Computed values

Crystal	Space group	Theory	Result
KCoH3	P63/mmc, no. 194	r2SCAN meta-GGA	atomic volume 12.3 Å³ per atom
CdZn3Se4	P-43m, no. 215	G0W0@r²SCAN (with r²SCAN's spin-orbit coupling added)	smallest direct bandgap in single-shot GW (G₀W₀) with spin–orbit effects 2.30 eV; calculated difference between the direct and fundamental band gaps (G0W0+SOC) 0.00 eV
Bi2CdO5	Pbca, no. 61	r2SCAN meta-GGA	net magnetic moment μ 0.00 μB/atom
BaPb2Cl6	P-31m, no. 162	r2SCAN meta-GGA	K0 24 GPa
V5SiC2	I4/mcm	r2SCAN meta-GGA	net magnetic moment μ 0.00 μB/atom
AcN	P63mc	r²SCANh	atomic volume 24.9 Å³ per atom
Y2Pd12Ge7	P-3	r2SCAN meta-GGA	K0 147 GPa
zinc cyanamide	I-42d, no. 122	G0W0@HSE06	lowest direct HSE06+G0W0 bandgap 6.40 eV; G0W0 offset of the lowest direct gap above the band gap (HSE06 starting point) 0.36 eV